{"compound": "Zr2PbC MAX phase", "method": "r2SCAN", "remark": "metallic, and in good metals electrons carry most of the heat", "Pugh's ductility index (B/G)": 1.64, "speed of sound (longitudinal) [km/s]": 5.03, "transverse sound velocity [km/s]": 2.92, "mean sound velocity v_m [km/s]": 3.24, "Debye temperature (Θ_D) [K]": 364, "minimal lattice thermal conductivity (k_min) [W m-1 K-1]": 0.86}